We ran r²SCAN+U on AgVF₆ in P312 and found that its theoretical density is 3.98 g/cm3 and its formation energy with respect to competing phases is -48 meV atom⁻¹.
When ThCr2Si2-type TlCo₂Se₂ is calculated with r²SCAN, the highest magnetic moment on any atom is 2.17 μ_B, the spontaneous magnetization is 0.00 T, the spin polarization ratio at the Fermi energy (absolute value) is 0.0 % and the ferromagnetic stabilization energy relative to the lowest competing magnetic order is -9 meV per magnetic atom. Measurements on it find an ordered moment of 0.46 μB (for Co, incommensurate helical structure, moments in ab-plane, neutron diffraction).
When Eu4Cl7F in Pmn21 is calculated with r²SCAN+rVV10, the heat of formation is -2.99 eV atom⁻¹.
We ran GW (G0W0@r²SCAN) on spinel CdIn2Se4 in Fd-3m and found that its calculated bandgap is 1.26 eV. Experiment gives CdIn2Se4 (phase not stated) a band gap of 1.55 eV (298 K).
When BaPd₃Pb₂ in Pmmn is calculated with r²SCAN, the heat of formation is -0.48 eV atom⁻¹.
When Mn₃RuH in Cmcm is calculated with r²SCAN, the theoretical density is 7.74 g/cm3, the formation energy with respect to competing phases is 33 meV atom⁻¹, the atomization energy per atom is 3.75 eV atom⁻¹ and the density of states at the Fermi level is 0.47 per eV per atom.
We ran r²SCAN+U on ScCrF₆ in R32 and found that its bulk modulus K is 24 GPa.
We ran r²SCAN+rVV10 on Cu₂HfBr₆ in R3̄ and found that its net magnetic moment μ is 0.00 μ_B/atom.
When Y₄N₂S₃ in C2/m is calculated with PBE, the theoretical density is 4.15 g/cm3, the formation energy with respect to competing phases is -25 meV atom⁻¹ and the atomization energy per atom is 6.02 eV atom⁻¹.
When Zr3Ti4Al2 in P63/mmc is calculated with r²SCAN, the heat of formation is -0.18 eV atom⁻¹.
We ran HSE06 on Na₃VO₂F₄ in Pc and found that its calculated smallest direct band-gap energy Eg,dir is 4.76 eV.
We ran r²SCAN+D4 on AgNbSe₂ in P6₃mc and found that its calculated bandgap is 0.00 eV.
When ZrF4 in P21/c is calculated with r²SCAN0, the heat of formation is -4.18 eV atom⁻¹. Experiment gives ZrF4 (monoclinic, C2/c) a formation enthalpy of -1911.3 kJ/mol (298 K).
When FePd₅Si in P4/mmm is calculated with r²SCAN (remark: the magnetic order is undecided), the net magnetic moment μ is 0.60 μ_B/atom.
We ran r²SCAN on YAuSb in F-43m and found that its calculated bandgap is 0.00 eV.
When Mn₂VCl₆ in P3̄1m is calculated with r²SCAN+U+rVV10, the mean atomic volume is 21.5 Å3/atom.